rev-vdW-DF2 predicts that tetragonal CaN2 (I4/mmm) has a lowest optical phonon at the zone centre (negative if imaginary) of 277.1 cm⁻¹.
LDA gives hexagonal BaAgAs (P6_3/mmc) (remark: doubtful: the gap is so narrow that the bands may be crossed or inverted) a calculated smallest direct gap of 0.045 eV.